formula  symmetry  system  functional  lowest zone-center optical phonon frequency (negative if imaginary) [cm^-1]
rhombohedral ordered Sc0.5Ga0.5N  R-3m  lattice fixed to that of ScInN2  PBE  -245.5
trigonal HgMn3Te4  P-3m1  -  PET-OMat-S (machine-learned potential)  15.07
hexagonal Be  P63/mmc  at 4 GPa  PET-OMAD-S (machine-learned potential)  478.2
chalcopyrite CuGaSe2  I-42d  at 2 GPa  PBEsol  58.47
orthorhombic C4HfNb2Ta  Cmmm  -  MACE-MPA-0 (machine-learned potential)  105.8
orthorhombic AlAs3Ga2  Imm2  +4.5% equibiaxial strain in (001), other strain components zero  PET-OMat-S (machine-learned potential)  80.17
orthorhombic ordered Ta0.75Nb0.25C  Cmmm  -  MACE-MPA-0 (machine-learned potential)  84.41
α-Li3N  -  -  AM05  -82.40